Computed values

At the DD-RSH-CAM level, interstitial chlorine (Cl_i) in InAl3As4 in P-43m (an ordered alloy) (remark: a lower state may be missing; this method missed its lab check) shows a (+/−) thermodynamic transition level above the valence band edge of 1.00 eV and a (+/−) thermodynamic transition level below the conduction band edge of 1.26 eV.
According to r²SCAN+rVV10 with HSE06 band edges, a substitutional vanadium impurity at the antimony site in stibnite diantimony trisulfide (on the 4c site with 5 S neighbours at a mean 2.70 Å) (remark: less sure for a partly filled d or f shell; this method missed its lab check) has a (−/3−) thermodynamic transition level above the valence band edge of 1.52 eV and a (−/3−) thermodynamic transition level below the conduction band edge of 0.30 eV.
According to r²SCAN+rVV10 with HSE06 band edges, interstitial tantalum (Ta_i) in cristobalite-like germanium(IV) selenide in I-42d (remark: a lower state may be missing; spin-orbit coupling matters here, and is left out; less sure for a partly filled d or f shell; a charge may not be stable) has a (2+/+) thermodynamic transition level above the valence band edge of 0.99 eV, a (2+/+) thermodynamic transition level below the conduction band edge of 1.38 eV, a (+/0) thermodynamic transition level above the valence band edge of 1.19 eV, a (+/0) thermodynamic transition level below the conduction band edge of 1.18 eV, a (2−/3−) thermodynamic transition level above the valence band edge of 2.11 eV and a (2−/3−) thermodynamic transition level below the conduction band edge of 0.27 eV.
According to r²SCAN with HSE06 band edges, a substitutional cadmium impurity at the zirconium site (Cd_Zr) in hafnium zirconate (HfZrO4) in Cmmm (remark: may be too deep; the host's gap may be too narrow; the carriers probably lie mostly on the host's atoms) has a (−/2−) thermodynamic transition level above the valence band edge of 0.84 eV and a (−/2−) thermodynamic transition level below the conduction band edge of 4.46 eV.
At the r²SCAN with HSE06 band edges level, interstitial platinum (Pt_i) in Ga7AlAs8 in F-43m (an ordered alloy) (remark: a lower state may be missing; spin-orbit coupling matters here, and is left out; less sure for a partly filled d or f shell) shows a (+/0) thermodynamic transition level above the valence band edge of 0.16 eV and a (+/0) thermodynamic transition level below the conduction band edge of 1.33 eV.
According to hybrid DFT (HSE06), a carbon-on-silicon antisite defect paired with a substitutional magnesium impurity at the silicon site (C_Si–Mg_Si) in 4H-carborundum (in its lowest form at each charge) (remark: not checked against measurements) has a (−/2−) thermodynamic transition level above the valence band edge of 1.56 eV, a pressure coefficient of ε(-1/-2) − E_V of 2 meV/GPa and a d(E_C − E_T)/dp, -1/-2 level of 0 meV/GPa.
According to HISS, a substitutional cobalt impurity at the silicon site (Co_Si) in sinoite (disilicon dinitride oxide) (net spin 5 μB at charge 0 and 4 μB at charge -1) (remark: this method missed its lab check) has a (0/−) thermodynamic transition level above the valence band edge of 1.46 eV and a (0/−) thermodynamic transition level below the conduction band edge of 5.97 eV.
According to hybrid DFT (HSE06), a substitutional sodium impurity at the magnesium site (Na_Mg) in MgZnO2 in Pmc21 (an ordered alloy) (remark: the host's gap may be too narrow; not checked against measurements) has a (+/0) thermodynamic transition level above the valence band edge of 0.17 eV, a (+/0) thermodynamic transition level below the conduction band edge of 3.70 eV, a (0/−) thermodynamic transition level above the valence band edge of 0.70 eV and a (0/−) thermodynamic transition level below the conduction band edge of 3.17 eV.
At the DD-r²SCAN level, Os on Ti's site in rutile TiO2 in P42/mnm (net spin 2 μB at charge 0 and 1 μB at charge -1) (remark: depends on the cell's size) shows a (0/−) thermodynamic transition level above the valence band edge of 2.81 eV and a (0/−) thermodynamic transition level below the conduction band edge of 0.66 eV.
According to DD-RSH-CAM + a hydrogenic model with r²SCAN's band mass, interstitial potassium (K_i) in zincblende cadmium monosulfide in F-43m (remark: a lower state may be missing; this method missed its lab check) has a (+/0) thermodynamic transition level above the valence band edge of 2.65 eV and a (+/0) thermodynamic transition level below the conduction band edge of 0.03 eV.
According to G0W0 from r²SCAN + r²SCAN+rVV10 relaxation energies, interstitial chlorine (Cl_i) in Mg3CdTe4 in P-43m (an ordered alloy) (remark: a lower state may be missing; spin-orbit coupling matters here, and is left out; the host's gap may be too narrow; the guest may have taken a host atom's site; not converged with the cell's size; not checked against measurements) has a (+/−) thermodynamic transition level above the valence band edge of 1.07 eV.
According to DD-r²SCAN, a substitutional zirconium impurity at the hafnium site (Zr_Hf) in o-hafnium(IV) oxide in Pca21 (net spin 0 μB at charge 0 and 1 μB at charge -1) (remark: the host itself traps this carrier about as well) has a (0/−) thermodynamic transition level above the valence band edge of 6.11 eV and a (0/−) thermodynamic transition level below the conduction band edge of 0.77 eV.
At the DD-r²SCAN level, a gallium-on-arsenic antisite defect paired with a substitutional oxygen impurity at the arsenic site (Ga_As–O_As) in zincblende gallium monoarsenide (in its lowest form at each charge) shows a (0/−) thermodynamic transition level above the valence band edge of 0.47 eV, a pressure coefficient of ε(0/-1) − E_V of -12 meV/GPa and a d(E_C − E_T)/dp, 0/-1 level of 125 meV/GPa.
According to DFT (r2SCAN), a gallium-on-antimony antisite defect paired with the antimony vacancy (Ga_Sb–V_Sb) in zincblende gallium(III) antimonide in F-43m (in its lowest form at each charge) (remark: one charge would lose its carrier to a band; not checked against measurements) has a (0/−) thermodynamic transition level above the valence band edge of -0.07 eV, a pressure coefficient of ε(0/-1) − E_V of -2 meV/GPa and a d(E_C − E_T)/dp, 0/-1 level of 144 meV/GPa.
According to hybrid DFT (HSE06), a substitutional calcium impurity at the yttrium site (Ca_Y) in YAG (yttrium aluminium garnet) in Ia-3d (remark: a lower state may be missing; the host's gap may be too narrow; not checked against measurements) has a (+/−) thermodynamic transition level above the valence band edge of 0.77 eV and a (+/−) thermodynamic transition level below the conduction band edge of 5.51 eV.
According to PBEsol on r²SCAN geometries, one excess Mo atom in hydrogenated a-SiCN at 21 at.% H (mean over cells' lowest sites) (remark: not checked against measurements; the glass is a bond-switching model; the guest binds to a flaw of the glass in some cells; this method may prefer other sites) has a (+/0) thermodynamic transition level above the valence band edge of 0.25 eV.